First-principles data

Task: estimate the DFT (PBEsol) result for chalcopyrite BeSiAs2 (I-42d).
Answer: c44 70.92 GPa, Poisson's ratio νH in the Hill approximation 0.215, longitudinal sound velocity vl (polycrystalline) 6.228 km s⁻¹, isotropic aggregate VS 3.754 km s⁻¹ and Debye temperature (elastic) 464.1 K

Task: estimate the DFT (r2SCAN) result for AgHfZr2 (P4/mmm).
Answer: calculated band gap 0.00 eV

Q: What does r²SCAN-L give for a neutral interstitial O atom (O_{i}) in MgMo2Si2 (P4/mbm) (calculated in a cell of 30 atoms)?
A: The DOS within ~0.4 eV of EF is 0.306 states/eV per atom.

Task: estimate the BEEF-vdW result for CdHg4Se5 (I-4).
Answer: average volume per atom 31.7 Å³/atom

Task: estimate the r²SCAN+SOC result for a neutral Zr vacancy defect (VZr) (site 2 of 2) in C2SbSnZr4 (P-6m2) (supercell size: 32 atoms, reference: pure elements) (remark: doubtful).
Answer: defect formation enthalpy ΔHf 4.44 eV

Q: What does hybrid DFT (HSE06) give for Cr on the Si site (CrSi) (site 2 of 2) in y-O7Si2Y2 (1/8 substitution) (remark: doubtful: two programs disagree under PBEsol)?
A: The highest spin moment of any atom is 1.617 μ_B.

Q: What does DFT (r2SCAN) give for S on the O site (SO) (site 3 of 3) in La2O6TiZn (P2_1/c) (1/24 substitution) (remark: doubtful: the cell isn't fully relaxed)?
A: The ΔE_sub is 3.79 eV.

Q: What does hybrid DFT (HSE06) give for a neutral Zr vacancy defect (VZr) in Hf2Sb3Zr3 (P6_3/mcm) (supercell size: 32 atoms, reference: pure elements) (remark: doubtful: it includes the strain energy of another functional's geometry)?
A: The defect formation enthalpy ΔHf is 1.09 eV.

Task: estimate the DFT (PBEsol) result for Sn substituting for Ga in B2 CoGa (Pm-3m) (1 in 16) (remark: doubtful).
Answer: ΔE_sub 1.28 eV

Task: estimate the DFT (r2SCAN) result for the (11-20) face of B2Ga2InSb5 (R3m) (6.1 Å thick).
Answer: DOS within ~0.2 eV of EF 0.119 states/eV per atom

Q: What does r²SCAN+rVV10 give for a neutral Sr vacancy in Sr2PdNi3Sn4 (P-4m2) (30-atom cell, from the pure elements)?
A: The defect formation enthalpy ΔHf is 3.76 eV.

Q: What does hybrid DFT (HSE06) give for Y on the Ba site (YBa) (9-fold site) in Al5Ba5P (P-6m2) (1/15 substitution)?
A: The DOS within ~0.4 eV of EF is 0.308 states/eV per atom.

Q: What does r²SCAN+D3(BJ) give for a two-dimensional structure of Ga2STe (P-3m1) (layer count 4)?
A: The conduction band minimum below the vacuum level is 4.36 eV.

Q: What does DFT (r2SCAN) give for the (110) face of AlCuFeTi (F-43m) (4.1 Å thick) (remark: doubtful: it includes the strain energy of another functional's geometry)?
A: The specific surface energy is 2.03 J/m².

Task: estimate the DFT (r2SCAN) result for a neutral S vacancy defect (VS) (site 1 of 2) in AgS2 (P2/c) (calculated in a cell of 24 atoms).
Answer: average nearest-neighbor outward relaxation at the defect site -0.386 Å and largest host-atom relaxation distance 1.619 Å

Q: What does hybrid DFT (HSE06) give for Co3GaSc2 (R-3m) (remark: doubtful: it relaxed to a cell whose proportions differ from the given one's by over 8%)?
A: The DOS within ~0.4 eV of EF is 0.501 states/eV per atom.

Task: estimate the SevenNet-0 (machine-learned potential) result for Ge2Ni3Pd3Si (P-62m) (remark: doubtful: it relaxed to a cell whose proportions differ from the given one's by over 8%).
Answer: minimum optical phonon frequency ω_min at the Γ point (imaginary modes negative) 89.53 cm-1

Task: estimate the DFT (r2SCAN) result for CaLuO4Y (Cmc2_1).
Answer: average volume per atom 13.8 Å³/atom

Task: estimate the DFT (PBEsol) result for the (110) face of Co4Ir3Pt (P4mm) (3.7 Å thick).
Answer: specific surface energy 2.91 J/m²

Q: What does DFT (PBEsol) give for Ga on the Cr site (GaCr) in CrCu3Se4 (P-43m) (1/4 substitution)?
A: The DOS within ~0.4 eV of EF is 0.337 states/eV per atom, the spin polarisation near the Fermi level is 42.56 %, the cell spin magnetic moment is 1 μ_B and the highest spin moment of any atom is 0.565 μ_B.

Task: estimate the DFT (r2SCAN) result for Br substituting for S in tolovkite (IrSbS) (P213) (1 in 8) (remark: doubtful: the moment doesn't fit the electron count, so bands are partly filled on this k-mesh).
Answer: cell spin magnetic moment 0.775 μ_B and highest spin moment of any atom 0.088 μ_B

Task: estimate the DFT (PBEsol) result for Ag2Mg3Rh (P4/mmm).
Answer: average volume per atom 16.6 Å³/atom

Q: What does optPBE-vdW give for NiTi2 (Fd-3m)?
A: The DOS within ~0.4 eV of EF is 1.531 states/eV per atom.

Task: estimate the r²SCAN+rVV10 result for Cl on the S site (ClS) (site 1 of 2) in CS3Y4 (I4/mmm) (1/12 substitution).
Answer: ΔE_sub 1.32 eV

Task: estimate the DFT (r2SCAN) result for AlNdSi2 (P-3m1).
Answer: DOS within ~0.4 eV of EF 0.773 states/eV per atom, spin polarisation near the Fermi level 64.10 % and highest spin moment of any atom 2.864 μ_B

Q: What does DFT (r2SCAN) give for O substituting for N in InAl2NAs2 (Cm) (1 in 6)?
A: The lattice parameter a is 12.69 Å, the unit-cell parameter b is 3.855 Å, the unit-cell edge length c is 5.268 Å and the relative change in volume per atom is 1.992 %.

Q: What does mBEEF give for a neutral Zn vacancy defect (VZn) (next to 4 Sc and 4 Zr) in ScZn3Zr2 (P4/mmm) (supercell size: 24 atoms, reference: pure elements) (remark: doubtful: it includes the strain energy of another functional's geometry)?
A: The defect formation enthalpy ΔHf is 1.90 eV.

Task: estimate the DFT (r2SCAN) result for CoCuNi2 (P4/mmm).
Answer: lattice parameter a 2.482 Å and unit-cell edge length c 6.986 Å

Task: estimate the MACE-MPA-0 (machine-learned potential) result for Ni on the Ta site (NiTa) in A15 SnTa3 (1/24 substitution).
Answer: ΔE_sub 0.32 eV

Q: What does hybrid DFT (HSE06) give for the (110) surface of PdZn5 (Amm2) (3.5 Å film)?
A: The work function φ is 4.18 eV.

Q: What does DFT (r2SCAN) give for MgVGaO4 (Imma)?
A: The spin polarisation near the Fermi level is 99.99 % and the highest spin moment of any atom is 1.633 μ_B.

Task: estimate the WC result for the (001) surface of MgZr3 (Pmmn) (11.0 Å film).
Answer: DOS within ~0.2 eV of EF 0.995 states/eV per atom